Calculated properties

Within HSE06, chalcopyrite BeGeN$_{2}$ is found to have a volume of 9.1 Å³ per atom. CsGaSe2 [I-42d] was studied in r²SCAN, where its net magnetic moment equals 0.00 μB per atom. Within PBEsol, Lu$_{2}$Co$_{2}$Ga(001) [Immm] (no spin) is found to have a work function of 2.75 eV. ZnAl$_{4}$As$_{4}$Te [I$\bar{4}$] was studied in r²SCAN, where its calculated band gap equals 1.85 eV. Sc$_{6}$GeS$_{3}$(100) [P2$_{1}$/m] was studied in r²SCAN+rVV10, where its work function equals 2.98 eV. Within r²SCAN+rVV10, Y$_{3}$InS [Pnma] is found to have a formation energy of -1.24 eV per atom. CsThSnP$_{3}$ [Cmcm] was studied in r²SCAN, where its electronic permittivity by r2SCAN equals 7.15. The (10-11) surface of Y2WIr3 [R-3m] was studied in r²SCAN, where its work function equals 3.00 eV. Within r²SCAN, Ga$_{5}$Al$_{3}$SiO$_{14}$ [R3] is found to have a calculated band gap of 4.29 eV. Within r²SCAN+rVV10, Ag$_{6}$BiO$_{8}$(CO$_{3}$) [R3m] (remark: the magnetic order is undecided) is found to have a net magnetic moment of 0.03 μB per atom. Within HSE06, ordered Mg$_{0.5}$Zn$_{0.5}$GaAlTeSe$_{3}$ [Cmm2] is found to have a calculated least direct gap of 1.49 eV and a calculated band gap with spin-orbit coupling of 1.44 eV. ordered In$_{0.5}$Al$_{0.5}$Sb$_{0.125}$As$_{0.875}$ [P2] was studied in r²SCAN+rVV10, where its calculated band gap equals 1.08 eV. The (112) surface of CuIr₄B₃ [I4/mcm] was studied in PBEsol, where its surface energy equals 1.46 J/m². Within r²SCAN, the (103) surface of Ir2Ga [P4/mmm] is found to have a work function of 5.12 eV. Within r²SCAN, Ta$_{2}$Ru$_{3}$Cd$_{4}$ [I4/mmm] is found to have a volume of 17.9 Å³ per atom. Ta$_{36}$SnSi$_{17}$C$_{18}$ [P$\bar{6}$m2] was studied in PBEsol, where its shear modulus equals 119 GPa and its Young's modulus equals 306 GPa. Within r²SCAN+rVV10, RhOsSbTeS$_{2}$ [P2$_{1}$] is found to have a density of 9.11 g/cm³, an energy above competing phases of 87 meV/atom and a cohesive energy of 4.77 eV/atom. Within HSE06, LaBi$_{2}$CuO$_{4}$Br$_{2}$ [C222] is found to have a calculated least direct gap of 2.74 eV, a calculated band gap with spin-orbit coupling of 1.95 eV, a density of 6.79 g/cm³ and an energy above competing phases of 42 meV/atom. Within HSE06, Al$_{15}$Ti$_{8}$SbO$_{40}$ [Pm] is found to have a density of 3.85 g/cm³. Li$_{2}$Mg$_{5}$Ga$_{4}$Te$_{12}$ [I$\bar{4}$] was studied in r²SCAN, where its net magnetic moment equals 0.00 μB per atom. Within r²SCAN, Ti$_{2}$WNi(221) [Fm$\bar{3}$m] (no spin) is found to have a surface energy of 2.68 J/m². CsCu6O8 [P4/m] was studied in r²SCAN (remark: the magnetic order is undecided), where its largest atomic moment equals 0.38 μB, its magnetisation equals 0.00 T and its size of the spin polarisation at Fermi level equals 0.00 %. Within r²SCAN, PbAl$_{2}$S$_{3}$ [P$\bar{3}$m1] is found to have a density of 4.36 g/cm³, a cohesive energy of 4.15 eV/atom and a states at Fermi level of 0.15 per eV per atom. ordered SnTe$_{0.5}$Se$_{0.5}$ [Pmc2$_{1}$] was studied in r²SCAN+rVV10, where its formation energy equals -0.36 eV per atom. ZnH2 [I-42d] was studied in r²SCAN, where its density equals 3.12 g/cm³, its energy above competing phases equals 65 meV/atom and its cohesive energy equals 1.98 eV/atom. LiTaIr$_{2}$ [Fm$\bar{3}$m] was studied in r²SCAN, where its volume equals 14.3 Å³ per atom. Within r²SCAN, CoGaAl [Pnma] is found to have a volume of 14.7 Å³ per atom. Sr$_{2}$(AsO$_{4}$)Cl [P2$_{1}$/c] was studied in r²SCAN, where its density equals 3.73 g/cm³, its energy above competing phases equals 115 meV/atom and its cohesive energy equals 4.90 eV/atom. Within r²SCAN, Mg$_{4}$In$_{2}$N [I4$_{1}$/amd] is found to have a formation energy of -0.40 eV per atom. Co2Ni2BeSi3 [Pn-3m] was studied in r²SCAN, where its calculated band gap equals 0.00 eV. The (01-12) surface of TmAl2Ge2 [P-3m1] was studied in RPBE, where its adsorption energy of whole N2 in RPBE equals -0.21 eV. Ca$_{3}$TeSe$_{2}$(10$\bar{1}$0) [P6$_{3}$/mmc] was studied in r²SCAN+rVV10, where its ionization potential equals 4.54 eV.